DFT results

Q: What does harmonic transition-state theory on r2SCAN+rVV10//rev-vdW-DF2 give for WCl2(a) → WCl(a) + Cl(a) on the W(110) facet (remark: the same calculation in rev-vdW-DF2 missed its lab check on barriers)?
A: The base-10 logarithm of the forward reaction rate constant in s⁻¹ at 200 °C is 4.7, the base-10 logarithm of the forward reaction rate constant in s⁻¹ at 300 °C is 6.2, the base-10 logarithm of the forward reaction rate constant in s⁻¹ at 400 °C is 7.3 and the log10 of the backward rate constant in site⁻¹ s⁻¹ at 300 °C and unit coverages is 5.3.

Q: What does r2SCAN-D4//ωB97X-D3(BJ) give for the gas-phase dissociation nPrCHO → CH3CH2CH2CO + H (parent molecule: butanal) (remark: not checked against measurements)?
A: The bond dissociation energy D_0 is 3.60 eV.

Q: What does rev-vdW-DF2 give for CoCl adsorbed on Co/Si-terminated CoSi2(110) (remark: this method missed its lab check)?
A: The reaction energy of formation from solid cobalt, gaseous HCl and gaseous H2 is -1.77 eV.

Task: estimate the transition-state theory on optB88-vdW//r2SCAN+rVV10 result for dichlorobis(cyclopentadienyl)hafnium adsorbed on a full inhibitor layer of acetylacetone (enol) (bound by Hacac + OH* → C5H7O2* + H2O; 3.3 per nm²) on amorphous HfO2 with 6.7 OH per nm² (1.19 nm² cell, gas at 10 Pa) (remark: not checked against measurements; one patch of a glass that a learned potential made; with estimated vibrations).
Answer: log₁₀ of the equilibrium fractional surface coverage of the undissociated molecule at 250 °C, reactions excluded -5.6

Q: What does HSE06 give for a gold dopant on a silicon site in alpha-quartz silica in No. 154 (charge -2, spin 1/2, about C1 symmetry, nucleus: O with 1 Si at 1.56 Å and 1 Au at 2.22 Å, 2.22 Å from the atom with the most spin)?
A: The ¹⁷O principal hyperfine coupling constant (smallest in magnitude) is -58.8 MHz, the ¹⁷O A-tensor eigenvalue of intermediate magnitude is -58.9 MHz, the ¹⁷O principal hyperfine coupling constant (largest in magnitude) is -134 MHz and the core-polarization contribution to the ¹⁷O isotropic hyperfine coupling constant is 20.2 MHz.

Task: estimate the PBE0-D3(BJ)//ωB97X-D3(BJ) result for the gas-phase reaction e + AlOCl → AlO + Cl⁺ + 2e (remark: not checked against measurements).
Answer: thermochemical threshold Eth(0 K) 17.24 eV

Q: What does PBEsol on r2SCAN geometries give for slip by [001] on (110) in NiAl in Pm-3m (remark: not checked against measurements)?
A: The unstable stacking energy, atoms relaxed laterally as well as along the fault normal is 749 mJ/m².

Task: estimate the r2SCAN+rVV10 result for single W atom on freestanding pristine monolayer 1H-MoSe2 (remark: this method missed its lab check; a lower state that displaces an atom of the sheet isn't counted).
Answer: adsorption energy at the most stable site, relative to the isolated atom (positive = bound) 3.00 eV and formation energy at the most stable site, referenced to bulk W 5.36 eV

Q: What does PBEsol on HSE06 geometries give for a Si dangling bond (backed by three Si) (charge -1; 0.4 Å into the Si from the Si/SiO2 interface at the channel's lower face; nearest its centre are Si at 0.0 Å, Si at 2.3 Å and Si at 2.4 Å) in a stack of Al-incorporated HfO2/SiO2 on Si(001) (remark: atoms' shifts narrowly missed their lab check; one small model of the interface)?
A: The change in initial-state O 1s binding energy caused by the defect at one atom 3.4 Å from its centre is -0.21 eV, the change in initial-state O 1s binding energy caused by the defect at one atom 3.5 Å from its centre is -0.22 eV, the change in Si 2p binding energy on introducing the defect (initial-state model, 2-atom average at 3.7 Å from the defect centre) is -0.36 eV, the average initial-state Si 2p BE shift due to the defect for the 2 atoms in the lower-valued of 2 groups 3.8 Å from its center is -0.32 eV, the defect-induced initial-state Si 2p binding-energy shift for one atom 3.8 Å from the defect center (higher-valued of 2 site types at that distance) is -0.13 eV and the defect-induced Si 2p core-level binding energy shift (initial-state approximation, single atom at 3.9 Å from the defect centre, lower-valued of 2 groups there) is -0.32 eV.

Task: estimate the DD-PBE0 result for interstitial O in amorphous In-Zn-O with an In/Zn atomic ratio of 1/3 (at a site where it rests at charge 0 as a peroxide ion, with O bonded to Zn at 1.98 Å, In at 2.18 Å, and O bonded to Zn at 1.94 Å, Zn at 2.08 Å, In at 2.27 Å) (remark: a learned potential made the glass; not checked against measurements, and a related check on crystals missed; one site in one model; includes a lasting rearrangement of the glass).
Answer: transition level ε(0/2−) measured down from the CBM 0.99 eV and transition level ε(0/2−) measured from the VBM 1.79 eV

Task: estimate the r2SCAN+rVV10//rev-vdW-DF2 result for HBr adsorbed on the Si-terminated (112) surface of tetragonal MoSi2 (remark: the same calculation in rev-vdW-DF2 missed its lab check on binding energies).
Answer: Gibbs adsorption energy within the harmonic approximation at 200 °C and 10 Pa 0.69 eV, Gibbs adsorption energy within the harmonic approximation at 300 °C and 10 Pa 0.89 eV and Gibbs adsorption energy within the harmonic approximation at 400 °C and 10 Pa 1.09 eV

Q: What does PBEsol give for tetragonal Mo5Si3 in I4/mcm (remark: not checked against measurements)?
A: The ρ₀λ product along a (constant mean free path approximation) is 15.0 ×10⁻¹⁶ Ω m², the c-axis ρ₀λ figure of merit in the constant-mean-free-path approximation is 16.6 ×10⁻¹⁶ Ω m² and the directionally averaged resistivity–mean free path product, constant-λ approximation is 15.5 ×10⁻¹⁶ Ω m².

Q: What does PBEsol give for Rh4 adsorbed on single-layer 1T-SnS2 (most favorable adsorption geometry found, cluster unreacted with the surface) (remark: the same calculation in r2SCAN+rVV10 missed its lab check; rests on an intact structure that is metastable against reacting with the surface; the flat form isn't level)?
A: The Eb/n relative to isolated adatoms (positive = attractive) is -0.42 eV, the excess energy per atom relative to the bulk metal is 1.39 eV and the cluster binding energy per atom with respect to atoms in vacuum (> 0 if bound) is 5.29 eV.

Q: What does LAK on r2SCAN geometries give for β-Ga2O3 (space group C2/m) doped with 9.5×10²⁰ cm⁻³ Si substituting for 2.5% of the Ga (neutral dopant in a periodic supercell, site coordinated by 4 O, undoped r2SCAN lattice parameters, without SOC) (remark: not checked against measurements)?
A: The number of free electrons per dopant atom is 1.

Task: estimate the PBEsol on r2SCAN+rVV10 geometries result for a wurtzite AlN(0001) capacitor with short-circuited Pd(110) electrodes (idealized single-domain stack with sharp interfaces, film of 8 cation planes, its in-plane lattice imposed on cubic close-packed Pd) (remark: not checked against measurements).
Answer: E⊥ in the film (normal to the film plane, negative if opposing P) -4.7 MV/cm

Task: estimate the PBEsol (partly with r2SCAN force constants) + T-matrix and Boltzmann transport result for a vacancy on Si's site in 3C-SiC in F-43m (charge +2, no free-carrier scattering) (remark: the same calculation in r2SCAN missed its lab check on dopants that give free carriers; the defect's scattering is probably a little low; may not be converged in the phonon mesh; the change in the bonds probably reaches beyond the atoms calculated; rough, as its electronic state depends on the k-points; a lower structure may have been missed; this charge state may not be the stable one; sensitive to a small gap between the defect's levels).
Answer: κ_lat(300 K) at a defect concentration of 1×10¹⁷ cm⁻³ 481 W m⁻¹ K⁻¹, κL at 300 K with 1 × 10¹⁸ defects/cm³ 465 W m⁻¹ K⁻¹, lattice thermal conductivity at 300 K for a defect concentration of 1 × 10¹⁹ cm⁻³ 362 W m⁻¹ K⁻¹ and lattice heat conductivity for 1 × 10²⁰ defects per cubic centimetre at 300 K 169 W m⁻¹ K⁻¹

Q: What does r²SCAN give for the H-N interstitial pair in copper (Cu) in No. 225 (108-site supercell, pair separation 3.57 Å, 1 common host neighbor, H coordinated by 6 Cu and N by 6 Cu) (remark: not checked against measurements)?
A: The binding energy (positive for attraction) is -0.026 eV.

Task: estimate the binary-encounter-Bethe (BEB) theory on Hartree-Fock orbitals with an ωB97M-V threshold result for gaseous N2F4 (name: tetrafluorohydrazine).
Answer: maximum total electron-impact ionization cross section 6.66 Å²

Task: estimate the CCSD(T)//ωB97X-D3(BJ) result for the gas-phase ion-pair formation e⁻ + CH2tBu → tBu⁺ + CH2⁻ + e⁻ (parent molecule: neopentyl radical) (remark: not checked against measurements).
Answer: thermochemical threshold Eth(0 K) 10.23 eV

Task: estimate the r2SCAN on r2SCAN+rVV10 geometries result for a t-Hf0.5Zr0.5O2 (112) slab in vacuum (P42/nmc, 8 cation layers) (orientation given in the axes of a 3.6 × 3.6 × 5.2 Å cell, Hf planes alternating with Zr planes, 3 H2O per surface, in-plane cell area 37 Å²) (remark: not checked against measurements; it may have no barrier to the lower form; only metastable).
Answer: E_rel w.r.t. monoclinic P21/c bulk and H2O(g) at 0 K 19.3 meV per cation

Q: What does HSE06 on r2SCAN geometries give for a Zn atom (bonded to 4 O; to 5 O without the defect; 2.31 Å from the defect) at an O vacancy holding one H (charge +1; as H on metal; the missing O was bonded to 1 In and 3 Zn; nearest metals Zn at 1.9 Å, Zn at 1.9 Å, Zn at 2.3 Å, In at 2.4 Å and Ga at 3.6 Å) in amorphous InGaZnO4 quenched at 270 K/ps (remark: such values missed their lab check; a learned potential made the glass)?
A: The zinc-67 quadrupolar coupling C_Q is 32.5 MHz.

Q: What does ωB97M-V/C-PCM//B3LYP-D4 give for the aqueous cleavage of the Si-Sb bond of SiH2(OH)-SbH2 (a cluster model of antimony-doped silicon) by F⁻ (explicit solvation by 3 further H2O, 1 mol dm⁻³ etchant, by an associative mechanism) (remark: this method missed its lab check)?
A: The ΔG of the product complex vs. separated reactants (25 °C) is -43.1 kJ/mol.

Q: What does PBEsol give for polar orthorhombic (Pca21) HfO2 with Mg on 3.12% of the cation sites and compensating vacancies on 1.56% of the O sites ((001) film at -2% biaxial strain, one quasi-random Hf31MgO63 cell, uniform polarization reversal through the tetragonal structure) (remark: not checked against measurements)?
A: The ΔEsw (switching barrier) is 64.6 meV per formula unit, the relative energy of the reversed state (initial state = 0, dopants not redistributed) is 10.8 meV per formula unit and the Psp (half the switching charge along c) is 56.1 μC/cm2.

Task: estimate the transition-state theory on rev-vdW-DF2//r2SCAN+rVV10 result for HfCl4 adsorbed on a full inhibitor layer of butylphosphonic acid (bound by BuPO3H2 + OH* → PC4H10O3* + H2O; 3.4 per nm²), less one molecule per cell, on amorphous TiO2 film surface with an areal OH density of 4.1/nm² (slab cell with a surface area of 1.46 nm²) (remark: not checked against measurements; a better pose may have been missed; one patch of a glass that a learned potential made; the reference layer relaxed to a lower form; with estimated vibrations).
Answer: Arrhenius activation energy of molecular desorption at 250 °C 1.16 eV, log10 of the molecular desorption rate constant in s⁻¹ at 150 °C 3.3, log10 of the molecular desorption rate constant in s⁻¹ at 250 °C 6.0 and log10 of the molecular desorption rate constant in s⁻¹ at 350 °C 7.8

Task: estimate the rev-vdW-DF2//r2SCAN+rVV10 result for the etch step Cl2(g) → Cl (on a further Si) + Cl (on the site's own Si and its neighbour H), with the surface's Si-H (the named bond) parted (the first reaction of Cl2 near the Si-H end group's bond of (*Si)(*SiH)2SiH) on Si(110) with a single hydrogen atom chemisorbed on each first-layer silicon atom (1.25 nm² slab model) (remark: r2SCAN+rVV10 missed its lab check on barriers; a lower path may exist; another bond may react more easily).
Answer: reaction barrier measured from the adsorbed initial state 0.23 eV, transition-state energy minus the sum of the isolated reactant energies 0.00 eV and energy barrier for the reverse reaction 0.50 eV

Task: estimate the PBEsol on rescaled r2SCAN geometries result for a freestanding (010) thin film (t = 0.67 nm) of nickel monosilicide (NiSi) in No. 62 (4-atomic-layer-thick film).
Answer: Fermi-level DOS per atom 0.366 states/(eV atom)

Q: What does harmonic transition-state theory on rev-vdW-DF2 give for CNH_ad → CN_ad + H_ad on the (010) facet of ScSi terminated by both Sc and Si (axis lengths c < a < b) (remark: this method missed its lab check on barriers)?
A: The base-10 logarithm of the forward reaction rate constant in s⁻¹ at 200 °C is 3.2, the base-10 logarithm of the forward reaction rate constant in s⁻¹ at 300 °C is 5.1 and the base-10 logarithm of the forward reaction rate constant in s⁻¹ at 400 °C is 6.4.

Q: What does rev-vdW-DF2 on r2SCAN+rVV10 geometries give for the reaction Si-F + HF → Si-F + HF of one molecule with one Si-F bond in amorphous fluorinated silicon oxide (SiOF) with 7 at.% fluorine (simulation cell Si36F8O68) (at one 1.58 Å bond picked for a low transition state, with the attacked Si bonded to F at 1.58, O at 1.60, O at 1.61 and O at 1.61 Å, and the leaving F to Si at 1.58 Å, the 2nd of 2 such) (remark: barely checked against measurements; the glass is a bond-switching model; probably about 0.2 eV too low, to judge by coupled cluster on molecules)?
A: The relative TS energy ΔETS (w.r.t. the gas-phase reactant and guest-free glass) is 1.03 eV and the barrier to reaction from the molecule's energetically most favourable state beside the bond is 1.41 eV.

Task: estimate the RPBE//rev-vdW-DF2 result for SiHCl2 adsorbed on Mo(321) (remark: the same calculation in rev-vdW-DF2 missed its lab check).
Answer: E_f [HCl(g)/SiH4(g)/H2(g) reference] -3.29 eV

Q: What does r2SCAN+rVV10 give for polar o-Hf0.5Zr0.5O2 with 6.25% of the cations replaced by Y and 1.56% of the O sites left vacant as compensation (biaxially strained (0%) (111) film, one Hf15Zr15Y2O63 special quasi-random supercell, monodomain state, direction 1 the long axis and direction 3 the polar axis, with P measured from fluorite) (remark: not checked against measurements)?
A: The piezoelectric strain coefficient d33,f of a clamped thin film, normal to the film plane is -1.98 pm/V.

Task: estimate the CCSD(T)//ωB97X-D3(BJ) result for the dissociative attachment process e + GeH2Br2 → Br⁻ + GeH2Br in the gas phase (remark: not checked against measurements).
Answer: thermochemical threshold Eth(0 K) 0.16 eV

Q: What does RPBE//rev-vdW-DF2 give for SiH2F adsorbed on the Si-terminated (112) surface of tetragonal WSi2 (remark: the same calculation in rev-vdW-DF2 missed its lab check; some starts fell apart, so it may be short-lived)?
A: The E_f [HF(g)/SiH4(g)/H2(g) reference] is -1.52 eV.